formula, symmetry, case, functional, remark, result
TiN(111) with a complete NH monolayer at the would-be N positions, -, "surface N atom (bonded to H and 3 Ti, and to Ti of the adsorbate; 0.1 Å above the adsorbate-free surface's top heavy atom; one of 2 alike) beside the adsorbed product of the step N-H* + TiCl4 → N-TiCl3* + HCl, 1.08 nm⁻² coverage", PBEsol ΔSCF on r2SCAN+rVV10 geometries, "its lab check passed, but had no case like this; an idealized termination; the product may have lower forms", N 1s core-electron binding energy (CEBE) from EF on a scale anchored to one measured line 397.04 eV; nitrogen 1s core-electron binding energy shift (ΔCEBE) from the same level in the substrate -0.40 eV
gas-phase dissociative electron attachment e⁻ + Ir(MeCp)(chd) → Ir(chd) + MeCp⁻, -, "chd: 1,3-cyclohexadiene", r2SCAN-D4//ωB97X-D3(BJ), not checked against measurements, "Eth (thermochemical, 0 K) 3.68 eV"
reaction TaHCl3(g) → TaHCl2(g) + Cl(g), -, -, PBE0-D3(BJ)//ωB97X-D3(BJ), not checked against measurements, bond dissociation energy at 0 K 4.58 eV
layered hexagonal (held flat) GaN with Zn on 8.33% of the cation sites and O on 8.33% of the anion sites, -, "stress-free, one quasi-random Ga44Zn4N44O4 cell", r2SCAN+rVV10, -, Ga effective coordination number 3.6; average bond distance of Ga to its bonded neighbors 1.937 angstrom; Zn effective coordination number 3.5; average bond distance of Zn to its bonded neighbors 1.996 angstrom; N effective coordination number 3.6; average bond distance of N to its bonded neighbors 1.940 angstrom
diamond cubic silicon, Fd-3m, "Zn_Si-Cu_i, charge state +1, S = 1, approximately C_3v symmetry", r2SCAN on HSE06 geometries, the ground state is unsure; probably depends on the cell's size, spin population summed over all Cu atoms 0.09 electrons; spin population summed over all Si atoms 1.76 electrons; spin population summed over all Zn atoms 0.15 electrons
amorphous phase of In-Ga-Zn-O with 10:1:1 cation stoichiometry, -, "O atom (bonded to 2 In and 1 Ga at 1.88 to 2.40 Å), pristine, quenched model 4", LAK on r2SCAN geometries, such values missed their lab check; a learned potential made the glass, ¹⁷O quadrupole coupling C_Q (eQV_zz/h) 3.32 MHz
amorphous InGaZnO4 of low density (5.53 g/cm³), -, "In atom (neighbours O at 2.10, 2.13, 2.14 and 2.19 Å; H at 1.83 Å; nearest metal Zn at 2.99 Å; 1.83 Å from the defect) at an O vacancy holding two H (charge +2; as one H on metal and a hydroxyl; the missing O was bonded to 2 In and 2 Zn; nearest metals In at 1.9 Å, In at 2.1 Å, Zn at 2.4 Å, Zn at 3.1 Å and Ga at 3.6 Å)", HSE06 ΔSCF on r2SCAN geometries, "not checked against measurements; a learned potential made the glass; without the cell's charged background, about 0.2 eV higher per unit of positive charge", In 3d XPS binding energy shift vs. the mean over In atoms in the defect-free film 0.78 eV
aluminum in place of an ruthenium atom in amorphous Ru46W28N26, -, average over sites, RPBE on r2SCAN geometries, not checked against measurements; a learned potential made the glass; only 2 sites gave a value, substitutional defect formation energy (bulk Al and bulk Ru reservoirs) -1.18 eV
gaseous ZrOCl2, -, name: dichlorooxozirconium, PBE0-D3(BJ)//ωB97X-D3(BJ), not checked against measurements, vertical IE 11.04 eV; adiabatic ionization energy 10.43 eV; EA_vert 1.91 eV; adiabatic electron affinity 2.05 eV; E(neutral) − E(anion) at the anion's equilibrium geometry 2.20 eV
rock-salt scandium antimonide, -, r²SCAN geometry, HSE06 + Boltzmann transport with a constant relaxation time, "the same calculation in r2SCAN missed its lab check on Hall coefficients for a constant mean free path; without dispersion, so weakly bound layers or chains may lie too far apart; the mean Hall coefficient's sign depends on the scattering that is assumed", initial slope dρ_H/dB of the ordinary Hall resistivity at 295 K (negative if electron-like) 10.9 ×10⁻¹⁰ m³/C
"Cs–Ir pair (neutral atoms, isolated)", -, "lowest-energy state found, classical scattering from the repulsive branch, as a function of c.m. collision energy", scalar-relativistic PBE0, not checked against measurements, elastic momentum-transfer cross section Qm at 100 eV 5.65 Å²; elastic momentum-transfer cross section Qm at 300 eV 3.82 Å²; elastic momentum-transfer cross section Qm at 1000 eV 2.25 Å²; elastic momentum-transfer cross section Qm at 3000 eV 1.26 Å²
reactant complex of the gas-phase abstraction Ru(CH2CHCHCH2)(PhEt) + H → Ru(cyclo[C(CH2CH2)CHCHCHCHCH])(CH2CHCHCH2) + H2, -, doublet; PhEt: ethylbenzene, r2SCAN-D4//ωB97X-D3(BJ), not checked against measurements, ΔH(298 K) relative to separated reactants -95.3 kJ mol⁻¹
gas-phase reaction GaMe2(NH2) → GaMe2 + NH2, -, -, PBE0-D3(BJ), not checked against measurements, bond dissociation enthalpy (BDE) at 298 K 378.4 kJ mol⁻¹; entropy of reaction at 298 K and 1 bar 157 J/(mol K)
the aqueous reaction H2SO4 + Sn(OH)3(OSn(OH)3) → Sn(OH)3(OS(O)2(OH)) + Sn(OH)4, -, "undissociated molecules at 1 mol/L in pure water, no explicit solvent", DLPNO-CCSD(T)/CBS//B3LYP-D4 plus ωB97M-V/SMD solvation, checked against only a few measurements, reaction free energy at 25 °C -19.0 kJ mol⁻¹
interstitial hydrogen in amorphous indium gallium zinc oxide (In:Ga:Zn = 3:1:1), -, "structure 1, 168 atoms per cell", r2SCAN + transition-state theory, "a learned potential made the glass; the activation energy is too high, to judge by measurements", "log10 of the defect diffusivity in cm²/s, charge +1, 100 °C -18.2; log10 of the defect diffusivity in cm²/s, charge +1, 200 °C -14.6; log10 of the defect diffusivity in cm²/s, charge +1, 300 °C -12.3; log10 of the defect diffusivity in cm²/s, charge +1, 400 °C -10.7"
gas-phase reaction e + WOCl → WCl + O⁺ + 2e, -, -, CCSD(T)//ωB97X-D3(BJ), not checked against measurements; a large triples correction, "Eth (thermochemical, 0 K) 21.12 eV"
the reaction SiH3CH3* → SiH2CH3* + H* on Si-terminated CoSi2(111), -, -, rev-vdW-DF2, not checked against measurements, ΔEr (each adsorbed species calculated separately) -0.95 eV
antiferrodistortive STO, -, "Vac_Sr-H_i, charge 0, spin 1/2, about C1 symmetry, nucleus: Sr with 12 O at 2.56 to 2.93 Å, 2.93 Å from the atom with the most spin", r2SCAN on HSE06 geometries, this charge is never the stable one; some of the distortion may be the host's own, electric quadrupole coupling constant of strontium-87 15.1 MHz; N↑ − N↓ in the atom's Voronoi cell -0.002 electrons
gas-phase reaction C6H5NH2 + SiH(NH2)3 → H2 + Si(NH2)3(NHC6H5), -, second reactant: a molecular model of a hydride on nitride; surface modeled: silicon nitride, transition-state theory with Eckart tunneling on ωB97M-V//ωB97X-D3(BJ), not checked against measurements, "log10 k at 100 °C (high-pressure limit, k in cm³ molecule⁻¹ s⁻¹) -34.9; log10 k at 200 °C (high-pressure limit, k in cm³ molecule⁻¹ s⁻¹) -31.1; log10 k at 300 °C (high-pressure limit, k in cm³ molecule⁻¹ s⁻¹) -28.5; log10 k at 400 °C (high-pressure limit, k in cm³ molecule⁻¹ s⁻¹) -26.7"
"freestanding Hf0.5Zr0.5O2 membrane with (101) faces and 5 cation layers, derived from the tetragonal P42/nmc polymorph", -, "layered order with alternate Hf and Zr planes, 3.6 × 3.6 × 5.2 Å reference cell for indices, 1×2 in-plane repeat, no surface passivation", r2SCAN+rVV10, not checked against measurements, "σ_surf along the 7.16 Å cell vector (tension-positive convention) 3.39 N/m; τ⊥ (surface stress normal to the 7.16 Å cell edge, tension positive) 4.66 N/m; unsigned shear surface stress along the cell's 7.16 Å side 0.01 N/m"
amorphous Si3N4 with surface densities of 4.3 NH2 and 4.3 NH per nm², -, "bis(ethylcyclopentadienyl)ruthenium adsorbed on a full inhibitor layer of benzoic acid (bound by PhCOOH + NH2* → C7H5O2* + NH3; 4.3 per nm²), A = 1.16 nm² per cell", r2SCAN+rVV10, not checked against measurements; one patch of a glass that a learned potential made; the slab has a lower form, "energy of molecular adsorption, with negative values meaning bound -0.70 eV"
SrTiO3–CaZrO3 perovskite superlattice with (001) orientation, -, "1 and 1 cation planes in turn, stress-free, space group Pc, pseudocubic axes a ≤ b", DFT-LDA, not checked against measurements; omits the quantum motion that keeps real SrTiO3 non-polar, mean polar off-centring of titanium along the a axis 0.109 angstrom; b component of the average Ti polar displacement 0.109 angstrom; avg. Ti polar shift ∥ c 0.099 angstrom
rutile stannic oxide, -, "C_O defect, q = +4", r2SCAN meta-GGA, "metastable, as the same atoms form a lower defect; a lower, rearranged state exists", q_Bader(Sn) for one atom 2.8 Å from the defect center 2.48 e; q_Bader(O) for one atom 2.9 Å from the defect center -1.24 e; q_Bader(Sn) for one atom 3.1 Å from the defect center 2.54 e; q_Bader(O) for one atom 3.3 Å from the defect center -1.26 e; q_Bader(O) for one atom 3.5 Å from the defect center -1.27 e; q_Bader(Sn) for one atom 3.6 Å from the defect center 2.54 e
bilayer of a-HfO2 on top of a-In3GaZn2O8, -, In atom (bonded to 5 O at 2.06 to 2.20 Å; 2.6 Å from the defect's centre; 3.2 Å into the amorphous In3GaZn2O8 from the interface) at N on O's site with added H (charge +3; spin moment 1 μB; 1.8 Å into the amorphous In3GaZn2O8 from the interface) in a stack, r2SCAN ΔSCF on HSE06 geometries, atoms' shifts narrowly missed their lab check; one small model of the interface; the mean of any spin-split line; includes a wider rearrangement of the stack; atoms move off their sites; a lower structure may be missing, In 3d binding energy shift with respect to the same atom without the defect 0.73 eV